DFT (r2SCAN) run on SrZn3Ga (I4mm), -0.75% (110) biaxial strain finished: N(E) within ~0.2 eV of EF = 0.416 states/eV per atom, elastic strain energy = 0.880 meV atom⁻¹, direction-averaged in-plane stress σip (positive for tension) = -0.748 GPa
SOGGA run on InCrFBrCl (Pmm2), spin-unpolarized finished: N(E) within ~0.2 eV of EF = 1.786 states/eV per atom